DFT results

BaTaSe₃ (space group P6₃/mmc), (101̄0) face, top layer Se, then Ba / r2SCAN+rVV10 / displacement of surface selenium atoms away from the middle of the slab 0.02 Å
Ni₂B (space group I4/mcm), (211) face, top layer B, then Ni / r2SCAN meta-GGA / displacement of surface boron atoms away from the middle of the slab -0.21 Å
Y₂PdCuAl₄ (space group Amm2), (100) face, top layer half a layer of YCu, then Al / r2SCAN meta-GGA / displacement of surface copper atoms away from the middle of the slab -0.52 Å / displacement of surface yttrium atoms away from the middle of the slab -0.17 Å
CaZnGe (space group P6₃/mmc), (0001) face, top layer half a layer of Ca, then ZnGe / r2SCAN meta-GGA / displacement of surface calcium atoms away from the middle of the slab -0.42 Å
C4H12N2O6V2 (space group P21/c), (101) surface, ending in half a plane of O2H2 over H (out of VCNH), H (out of COH3), COH2 (out of COH3), VCN (out of VCNH), half a plane of O2H2 and O2H2 / r2SCAN+U+rVV10 / displacement of surface hydrogen atoms away from the middle of the slab 0.24 Å / displacement of surface oxygen atoms away from the middle of the slab -0.11 Å
Sc2ZrCu (space group P4/mmm), (110) surface, ending in Sc2ZrCu over Sc2ZrCu / r2SCAN meta-GGA / displacement of surface zirconium atoms away from the middle of the slab -0.21 Å / displacement of surface copper atoms away from the middle of the slab -0.23 Å / displacement of surface scandium atoms away from the middle of the slab -0.04 Å
Li₃PrSb₂ (space group P3̄m1), (0001) face, top layer half a layer of Li, then Li and Sb / r2SCAN meta-GGA / displacement of surface lithium atoms away from the middle of the slab -0.51 Å
MnF₃ (space group C2/c), (111̄) face, top layer F, then 2 F / r2SCAN+U / displacement of surface fluorine atoms away from the middle of the slab -0.03 Å
DyMoO₄Cl (space group C2/m), (001) face, top layer Cl, then Dy, 2 O, O and Mo / r2SCAN meta-GGA / displacement of surface chlorine atoms away from the middle of the slab -0.49 Å
matlockite-type NdOCl, (001) face, top layer Cl, then Nd / r2SCAN meta-GGA / displacement of surface chlorine atoms away from the middle of the slab 0.07 Å
BaCaZn2Ge2 (space group P-3m1), (10-12) surface, ending in Ge over Zn / r2SCAN meta-GGA / displacement of surface germanium atoms away from the middle of the slab -0.12 Å
Sc₂WO₆ (space group P4₂/mnm), (110) face, top layer O, then 2 O / r2SCAN meta-GGA / displacement of surface oxygen atoms away from the middle of the slab 0.09 Å
CaIn (space group I4/mmm), (101) face, top layer Ca, then Ca and 2 In / r2SCAN meta-GGA / displacement of surface calcium atoms away from the middle of the slab 0.08 Å
KPdPS₄ (space group P4₂/mnm), (112) face, top layer half a layer of P, then S / r2SCAN+rVV10 / displacement of surface phosphorus atoms away from the middle of the slab -0.59 Å
SrZnCr₂O₈ (space group R3̄), (101̄4) face, top layer O, then O, O, O and SrZnCr₂ / r2SCAN meta-GGA / displacement of surface oxygen atoms away from the middle of the slab -0.07 Å
defect chalcopyrite ZnAl₂Te₄, (100) face, top layer 2 Te, then ZnAl₂ / r2SCAN+rVV10 / displacement of surface tellurium atoms away from the middle of the slab 0.13 Å